crystal  symmetry  case  theory  remark  result
LaRhNiSnAs  P4/nmm  -  PBEsol+DMFT  -  largest long-lived d-shell local moment in the paramagnetic state 0.071 Bohr magnetons; max. instantaneous d moment 1.140 Bohr magnetons; m*/m_band 1.159
Mn₅Si₃  #193  Fe_Mn (15-fold site), 1 in every 20 substituted  PBEsol+DMFT  -  largest long-lived d-shell local moment in the paramagnetic state 0.981 Bohr magnetons; max. instantaneous d moment 2.172 Bohr magnetons
Ni₄Mn₃Fe  #139  -  PBEsol+DMFT  -  largest long-lived d-shell local moment in the paramagnetic state 3.470 Bohr magnetons; max. instantaneous d moment 3.637 Bohr magnetons
RuI₃  #193  I_Ru⁰, cell size N_atoms = 24  PBEsol+DMFT  -  largest long-lived d-shell local moment in the paramagnetic state 0.280 Bohr magnetons; max. instantaneous d moment 1.401 Bohr magnetons
(110)-oriented FeAlO₄ surface  #109  thickness t = 8.7 Å  PBEsol+DMFT  not the ground state  largest long-lived d-shell local moment in the paramagnetic state 2.872 Bohr magnetons; max. instantaneous d moment 3.130 Bohr magnetons
Ti₄AuN₃  #194  Cl_N (site 1 of 2), 16.7% Cl-doped  PBEsol+DMFT  -  largest long-lived d-shell local moment in the paramagnetic state 0.229 Bohr magnetons; max. instantaneous d moment 1.572 Bohr magnetons
MnAgIn₂Te₄  #121  -  PBEsol+DMFT  -  largest long-lived d-shell local moment in the paramagnetic state 4.093 Bohr magnetons; max. instantaneous d moment 4.147 Bohr magnetons
GeBi₄Te₇  #164  Ni_Bi (site 2 of 2), 1 in every 12 substituted  PBEsol+DMFT  -  largest long-lived d-shell local moment in the paramagnetic state 0.431 Bohr magnetons; max. instantaneous d moment 1.006 Bohr magnetons
H4MnAs3NS6  R3  C substituting for N, 1 in 4  PBEsol+DMFT  -  largest long-lived d-shell local moment in the paramagnetic state 4.793 Bohr magnetons; max. instantaneous d moment 4.815 Bohr magnetons
MoAl₅  #155  -  PBEsol+DMFT  -  largest long-lived d-shell local moment in the paramagnetic state 0.059 Bohr magnetons; max. instantaneous d moment 1.722 Bohr magnetons; m*/m_band 1.047
MoSSe  #51  S_Se⁰, cell size N_atoms = 24  PBEsol+DMFT  -  largest long-lived d-shell local moment in the paramagnetic state 0.083 Bohr magnetons; max. instantaneous d moment 1.743 Bohr magnetons
(100)-oriented Ti₂In₅ surface  #127  thickness t = 5.0 Å  PBEsol+DMFT  -  largest long-lived d-shell local moment in the paramagnetic state 0.792 Bohr magnetons; max. instantaneous d moment 1.816 Bohr magnetons; m*/m_band 1.542